Simulation summary

PET-OMAD-S (machine-learned potential) run on Cu4Pt in No. 87 finished: single-crystal elastic constant C44 = 72.17 GPa, ν_VRH = 0.378, polycrystalline longitudinal elastic wave velocity vl = 4.390 km/s, shear sound speed (polycrystalline) = 1.948 km/s, ΘD (elastic) = 284.6 K
PBEsol run on C4Ca3Ir in No. 12 finished: ΘD (elastic) = 347.2 K
vdW-DF-cx run on NaPbIrH6 in F-43m finished: bulk modulus B0 = 42 GPa
PET-OMat-S (machine-learned potential) run on Ba2CoCu2O2S2 in No. 139, at 3 GPa (remark: doubtful: it relaxed to a cell whose proportions differ from the given one's by over 8%; without LO-TO splitting) finished: ω_max(Γ) = 453 cm⁻¹
r²SCAN run on Au8NbW in No. 65 finished: density of states N(E) averaged over approximately EF ± 0.2 eV = 0.421 states/eV per atom
r²SCAN run on AsGe2Hg2P3 in No. 5 finished: heat of formation = -0.01 eV per atom
PBEsol run on BZr2 in No. 166 finished: heat of formation = -0.52 eV per atom
HSE06 run on InNbS4 in No. 13 finished: heat of formation = -0.71 eV per atom
PBEsol run on C2Ge2Mo3Ti in No. 156 finished: theoretical bandgap = 0.00 eV
vdW-DF-cx run on NbNi6Al in P-6m2 (remark: doubtful: it includes the strain energy of another functional's geometry) finished: heat of formation = -0.36 eV per atom
r²SCAN run on CsIBr6 in R-3m finished: density = 4.018 g/cm^3, average nearest-neighbor distance = 2.820 angstrom, lattice parameter a = 10.71 angstrom, cell length c = 9.231 angstrom, average first-shell bond length around the Br site = 2.690 angstrom
r²SCAN run on CuMgN in No. 131 finished: cell volume per atom = 12.3 Å³ per atom
revM11 run on BaCa2Sb2 in P-3m1 finished: theoretical smallest valence-to-conduction band gap at the same k-point = 6.482 eV
PBEsol run on Cl4KRbRuSe2 in No. 119 (remark: without LO-TO splitting) finished: ω_max(Γ) = 325 cm⁻¹
r²SCAN run on Ti4CuHg3 in I4/mmm finished: spin polarization ratio near the Fermi energy = 14.01 %, highest phonon frequency at q = 0 for the cell used in the calculation = 237.8 cm⁻¹, max. atomic spin moment ms = 0.895 μB
PET-OMat-S+D3(BJ) (machine-learned potential) run on AsITe in No. 156 finished: cell volume per atom = 31.6 Å³ per atom
MACE-MPA-0+D3(BJ) (machine-learned potential) run on BrF4I3Rb4 in No. 38 finished: cell volume per atom = 29.1 Å³ per atom
PBEsol run on MoMn2Pt in P4/mmm finished: magnetization M = 0.47 Bohr magnetons per atom
r2SCAN+rVV10 run on Al2S3 (aluminum sulfide) in No. 9 finished: cell volume per atom = 21.4 Å³ per atom
PET-OMat-S (machine-learned potential) run on Al3Cu4 in No. 71 finished: bulk modulus B0 = 117 GPa
TPSSh run on Cd4Te5Zn in No. 160 finished: theoretical smallest valence-to-conduction band gap at the same k-point = 1.457 eV; vs observed: Cd0.8Zn0.2Te (alloy, F-43m): optical gap 1.57 eV (300 K, transmission cut-on energy, optical transmission)
r2SCAN+D3(BJ) run on CaMg2Se3 in No. 71 finished: cell volume per atom = 22.0 Å³ per atom
HSE06 run on InAl3Sb4 in Cm finished: cell volume per atom = 30.7 Å³ per atom
r2SCAN+D3(BJ) run on FrLuO2 in No. 194 finished: total (electronic + ionic) dielectric constant = 18.5
PBEsol run on AsNiSc in No. 216, -1.5% biaxial strain in the (001) plane finished: cell volume per atom = 15.6 Å³ per atom
LDA run on Al3GaN2P2 in No. 156, +4.5% biaxial strain in the (0001) plane finished: cell volume per atom = 15.8 Å³ per atom
HSE06 run on S4TiZr in No. 2 (remark: doubtful: it includes the strain energy of another functional's geometry) finished: energy of mixing ΔE_mix (reference states: TiS2 and ZrS2, both in space group P21/c) = 17.27 meV atom⁻¹
r²SCAN run on TaV3CN in Imm2, on the lattice of TaMo3CN finished: theoretical bandgap = 0.00 eV
PBEsol run on SnCoGe in F-43m finished: single-crystal elastic constant C44 = 28.57 GPa, intraband plasma frequency ωp (isotropic average) = 5.234 eV, direction-averaged ρλ = 11.03 10⁻¹⁶ Ω m², ν_VRH = 0.368, polycrystalline longitudinal elastic wave velocity vl = 4.516 km/s, shear sound speed (polycrystalline) = 2.063 km/s
WC run on double perovskite La2LiNbO6 finished: cell volume per atom = 12.7 Å³ per atom
r²SCAN run on Pt3Pd5 in R-3m finished: electrical resistivity at 300 K = 11.6 μΩ·cm
PBEsol run on LiTiNO in Pmmn finished: heat of formation = -2.12 eV per atom